Simulation summary

Compound & Method & Result \\
\hline
R-3m MgAl2Se4(0001) on Fm-3m CaF2(111) & r²SCAN+rVV10 & work of separation 0.33 J/m2; minimum distance across the interface d_min 3.35 angstrom; interfacial dipole energy -0.30 eV \\
tungsten (110) deposited on magnesium fluoride (110) (rutile type) & r²SCAN+rVV10 with HSE06 band edges & electron barrier height 2.94 eV \\